Computed values

Compound  Space group  Functional  Remark  Result
PaSb2  P4/nmm  r²SCAN  -  max. atomic moment 0.55 μ_B; μ_0M_s 0.00 T; modulus of the electron spin polarization P(EF) 0.0 %; energy by which FM order is favored over the best competing order -5 meV per magnetic atom
tetragonal manganese rhodium hydride (Mn2RhH)  I-4m2, No. 119  r²SCAN  -  max. atomic moment 3.15 μ_B; μ_0M_s 0.00 T; modulus of the electron spin polarization P(EF) 0.0 %; energy by which FM order is favored over the best competing order -73 meV per magnetic atom
monoclinic lithium cobalt titanium oxide (Li4Co3Ti2O9)  C2/m, No. 12  r²SCAN+U  the magnetic order is undecided  max. atomic moment 2.60 μ_B; μ_0M_s 0.65 T; energy by which FM order is favored over the best competing order 0.0 meV per magnetic atom
tetragonal vanadium chromium hydride (VCrH4)  P4/mmm, No. 123  r²SCAN  -  max. atomic moment 2.15 μ_B; μ_0M_s 0.00 T; modulus of the electron spin polarization P(EF) 0.0 %
orthorhombic cerium cobalt silicide (CeCoSi2)  Cmcm, No. 63  r²SCAN  the magnetic order is undecided  max. atomic moment 0.35 μ_B; μ_0M_s 0.00 T; modulus of the electron spin polarization P(EF) 0.0 %; energy by which FM order is favored over the best competing order -2 meV per magnetic atom
Mn2PtAu  P4/mmm  GGA-PBE  -  max. atomic moment 3.81 μ_B; μ_0M_s 0.00 T; modulus of the electron spin polarization P(EF) 0.0 %; energy by which FM order is favored over the best competing order -187 meV per magnetic atom
trigonal intermetallic Sr3Hg3Pb2Bi  P3m1, No. 156  r²SCAN  -  max. atomic moment 0.05 μ_B; μ_0M_s 0.02 T; modulus of the electron spin polarization P(EF) 1 %; energy by which FM order is favored over the best competing order 7 meV per magnetic atom
CaMgNi2N2  P-4m2  r²SCAN  -  max. atomic moment 0.74 μ_B; μ_0M_s 0.29 T; modulus of the electron spin polarization P(EF) 48 %; energy by which FM order is favored over the best competing order 5 meV per magnetic atom
hexagonal calcium chromium carbide (CaCrC2)  P6_3/mmc, No. 194  GGA-PBE  -  max. atomic moment 0.85 μ_B; μ_0M_s 0.00 T; modulus of the electron spin polarization P(EF) 0.0 %; energy by which FM order is favored over the best competing order -34 meV per magnetic atom
cubic calcium cobalt rhodium hydride (Ca2CoRhH6)  Fm-3m, No. 225  r²SCAN  -  max. atomic moment 1.05 μ_B; μ_0M_s 0.04 T; modulus of the electron spin polarization P(EF) 60 %; energy by which FM order is favored over the best competing order 47.7 meV per magnetic atom
orthorhombic indium vanadium oxide (In2VO5)  Pnma, No. 62  r²SCAN  the magnetic order is undecided  max. atomic moment 0.77 μ_B; μ_0M_s 0.12 T; modulus of the electron spin polarization P(EF) 100 %; energy by which FM order is favored over the best competing order 4 meV per magnetic atom
CsCl-type YIr  -  r²SCAN  the magnetic order is undecided  max. atomic moment 0.22 μ_B; μ_0M_s 0.00 T; modulus of the electron spin polarization P(EF) 0.0 %; energy by which FM order is favored over the best competing order -3 meV per magnetic atom